Simulation summary

| Formula | Space group | Case | Functional | Remark | Result |
|---|---|---|---|---|---|
| orthorhombic AuIn8Pd | C222 | - | WC | doubtful: the k-mesh, or the interpolation on it, may be too coarse | electronic DOS in a window of about ±0.2 eV centered on the Fermi energy 0.455 states/eV per atom |
| monoclinic As4CsFe4Sr | C2/m | - | PBEsol | - | electronic DOS in a window of about ±0.2 eV centered on the Fermi energy 0.802 states/eV per atom |
| monoclinic Nb2PdSi4Ti | Pm | - | MS2 | - | electronic DOS in a window of about ±0.2 eV centered on the Fermi energy 0.402 states/eV per atom |
| cubic CGe3Si4 | P-43m | - | PBE | doubtful | electronic DOS in a window of about ±0.2 eV centered on the Fermi energy 0.051 states/eV per atom |
| eta-AuSn4 | Ccce | -0.75% (010) biaxial strain | LDA | - | electronic DOS in a window of about ±0.2 eV centered on the Fermi energy 0.448 states/eV per atom |
| hexagonal disodium disulfide | P63/mmc | - | PBE | - | electronic DOS in a window of about ±0.2 eV centered on the Fermi energy 2.031 states/eV per atom; Fermi-surface average of vF 1.236 10⁵ m/s; energy difference ΔE with respect to the P-62m phase 590.7 meV per atom |
| orthorhombic Mo2Nb | Fmmm | - | PBE | - | electronic DOS in a window of about ±0.2 eV centered on the Fermi energy 0.551 states/eV per atom; Fermi-surface average of vF 7.567 10⁵ m/s; G_VRH 96.32 GPa; Young's modulus (Voigt–Reuss–Hill average) 253.4 GPa; directionally averaged bare plasma frequency 7.792 eV; ρ0λ averaged over transport directions 7.038 10⁻¹⁶ Ω m² |
| white tin (elemental tin) | - | - | PBEsol | - | electronic DOS in a window of about ±0.2 eV centered on the Fermi energy 0.471 states/eV per atom; Fermi-surface average of vF 12.86 10⁵ m/s |
| Se4SnZr | - | freestanding sheet | revPBE | - | electronic DOS in a window of about ±0.2 eV centered on the Fermi energy 0.190 states/eV per atom |
| orthorhombic O4SnTa | Cmmm | at 3 GPa | PBE | - | electronic DOS in a window of about ±0.2 eV centered on the Fermi energy 0.263 states/eV per atom |
| orthorhombic MoN2W | Imm2 | -0.8% (010) biaxial strain | r2SCAN | - | electronic DOS in a window of about ±0.2 eV centered on the Fermi energy 0.418 states/eV per atom; strain energy Es 2.627 meV per atom; mean biaxial stress (tension positive) -4.826 GPa |
| Pd3Ag3Sn2 | Pmm2 | +6.75% shear strain between [010] and [100] | PBEsol | - | electronic DOS in a window of about ±0.2 eV centered on the Fermi energy 0.416 states/eV per atom |
| hexagonal GePt2 | P63/mmc | at 15 GPa | LDA | - | electronic DOS in a window of about ±0.2 eV centered on the Fermi energy 0.646 states/eV per atom |
| cubic manganese nickel nitride | Pm-3m | - | PBEsol | doubtful | electronic DOS in a window of about ±0.2 eV centered on the Fermi energy 1.032 states/eV per atom |
| cubic SnZr3 | Fm-3m | in the unit cell of Ti3Sn | PBE | - | electronic DOS in a window of about ±0.2 eV centered on the Fermi energy 1.066 states/eV per atom; Fermi-surface average of vF 3.153 10⁵ m/s |
| CsCl-type cobalt monosilicide | Pm-3m | - | PBEsol | - | electronic DOS in a window of about ±0.2 eV centered on the Fermi energy 0.886 states/eV per atom; Fermi-surface average of vF 2.544 10⁵ m/s; degree of spin polarisation around EF -53.65 %; maximum atom-resolved spin moment 0.482 Bohr magnetons |
| NbV | Cmmm | -1.2% biaxial strain in the (010) plane | LAK | - | electronic DOS in a window of about ±0.2 eV centered on the Fermi energy 1.428 states/eV per atom; Fermi-surface average of vF 4.252 10⁵ m/s; strain energy Es 4.596 meV per atom; mean biaxial stress (tension positive) -3.618 GPa |
| niobium(IV) selenide | - | freestanding sheet, under an in-plane biaxial strain of +0.5% | PBEsol | - | electronic DOS in a window of about ±0.2 eV centered on the Fermi energy 0.894 states/eV per atom; strain energy Es 0.404 meV per atom; average in-plane stress (tensile positive) 0.629 N/m |
| tetragonal BaGeTi | P4/nmm | -0.8% (001) biaxial strain | revPBE | - | electronic DOS in a window of about ±0.2 eV centered on the Fermi energy 1.215 states/eV per atom |
| trigonal Hg3SeTe2 | P-3m1 | in the unit cell of Cd3SeTe2 | PBE | - | electronic DOS in a window of about ±0.2 eV centered on the Fermi energy 0.567 states/eV per atom |
| trigonal S6Sn2V | P-3m1 | at 2 GPa | rev-vdW-DF2 | doubtful: the average over energy may be far from the value at the Fermi level itself, and can even change the other way | electronic DOS in a window of about ±0.2 eV centered on the Fermi energy 0.310 states/eV per atom |
| orthorhombic IrSi2V | Pmc21 | in the unit cell of TiIrSi2 | PBEsol | - | electronic DOS in a window of about ±0.2 eV centered on the Fermi energy 0.601 states/eV per atom |
| CrZrHfN3 | I4mm | on the lattice of CrTiHfN3 | PBEsol | - | electronic DOS in a window of about ±0.2 eV centered on the Fermi energy 0.319 states/eV per atom; degree of spin polarisation around EF -7.04 %; maximum atom-resolved spin moment 2.104 Bohr magnetons |
| WMoTe4 | - | sheet | PBEsol | - | electronic DOS in a window of about ±0.2 eV centered on the Fermi energy 0.175 states/eV per atom |